According to RPBE, BiPdLa [F-43m] has a formation enthalpy of -0.98 eV per atom.
According to revTPSS, alpha-lanthanum sulfide has a formation enthalpy of -2.29 eV per atom. In experiments on it, the formation enthalpy is -1184.1 kJ/mol, or -2.4545 eV/atom (rhomb, 298 K).